Within HSE06 at r²SCAN's lattice, a pair made of Cl at the C position and antisite Si on the C sublattice in 4H-silicon carbide (4H polytype, charge state +1, point group Cs) (remark: the structure may be metastable in r2SCAN) is found to have a mean distance from Si to 4 Si neighbours (for the defect's Si) of 2.145 Å.
Within PBEsol at r²SCAN's lattice, a Si self-interstitial in diamond cubic silicon [Fd3̄m] (+2 charge state, Td symmetry) is found to have a mean distance from Si to 4 Si neighbours (for the defect's Si, 64-site cell, one k-point) of 2.467 Å.